| Compound | Symmetry | System | Functional | Remark | Result |
|---|---|---|---|---|---|
| ordered Cs0.5Rb0.5InO | Cm | (010) facet, film thickness 7.1 Å | r2SCAN+D3(BJ)-ATM | doubtful: the cells may differ in a second way, such as a distortion that only some of them made, so their differences needn't come from the stated change | ionization energy 3.42 eV |
| Co5Si | P4/mmm | (101) facet, film thickness 9.9 Å | r2SCAN | - | surface energy 2.48 J/m2 |
| Pt5Ag | P4/mmm | neutral missing silver atom, 24-atom simulation cell, Pt-rich chemical potentials | MS0 | doubtful: it includes the strain energy of another functional's geometry | formation energy 1.76 eV |
| Nb4MoGe3 | C2/c | neutral antisite molybdenum on the germanium sublattice (next to 2 Ge and 8 Nb), 32-atom cell, chemical potentials of the pure elements | PBEsol | - | formation energy 2.08 eV |
| 14H polytype of lead iodide | - | freestanding sheet, 4 monolayers | r2SCAN+rVV10+SOC | - | cleavage energy 0.20 J/m2 |
| 2H delafossite silver aluminate | - | (10-10) facet, film thickness 7.5 Å | AM05 | - | ionization energy 5.20 eV |
| K3Na3Bi2 | P3m1 | (11-20) surface, 5.6 Å film | HSEsol | - | ionization energy 2.80 eV |
| ScPtAl | Pnma | (001) surface, 11.3 Å film | HSE12s+SOC | - | density of states within about 0.2 eV of the Fermi level 0.481 states/eV per atom |